First-principles data

Formula, Symmetry, Method, Result, measured
Ba2Pd4Sb3P, "P-4m2, No. 115", DFT (r2SCAN), calculated electronic band gap Eg with SOC included 0.00 eV, -
cooperite (PtS), -, hybrid DFT (HSE06), calculated lowest direct bandgap 1.76 eV; calculated electronic band gap Eg with SOC included 1.48 eV; calculated minimum vertical band gap in the presence of SOC 1.66 eV, "band gap 0.64 eV (thermal gap), optical gap 0.8 eV (298 K)"
Y4As3Te, P63/mmc, r2SCAN+rVV10, average Bader volume of Y 15.9 Å³; average Bader volume of As 33.6 Å³; average Bader volume of Te 40.1 Å³, -
Ba7Ru4O15Br2, "R-3m, No. 166", DFT (r2SCAN), heat of formation -2.2 eV/atom, -